Task: estimate the r2SCAN result for monoclinic La$_3$Au$_2$Sn$_4$ (C2/m, no. 12).
Answer: electric field gradient (EFG) V$_{zz}$ at gold nuclei 21.5 ×10²¹ V/m², Au quadrupolar asymmetry parameter η$_Q$ 0.30, modulus of the gold nuclear quadrupole coupling e²Qq/h 284 MHz and position of the highest-frequency peak in the gold NQR spectrum 144 MHz

Task: estimate the r2SCAN+rVV10 result for hexagonal Y$_5$Si$_3$(0001) on top of cubic YNi$_2$(111) (remark: the work of separation and contact potential missed their lab checks).
Answer: work function difference (film minus the substrate) -1.17 eV

Q: What does r2SCAN give for the 193Ir Mössbauer spectrum of Sr4IrSn8 (Pmm2)?
A: The Ir quadrupole splitting is -1.55 mm/s, the electric field gradient (EFG) V$_{zz}$ at iridium nuclei is -10.0 ×10²¹ V/m² and the Ir quadrupolar asymmetry parameter η$_Q$ is 0.15.

Task: estimate the r2SCAN result for monoclinic Sr$_2$ScTiO$_6$ (C2/m, no. 12).
Answer: spin-wave stiffness coefficient 660 meV Å² and magnetic exchange stiffness (A$_{ex}$) 2.1 pJ/m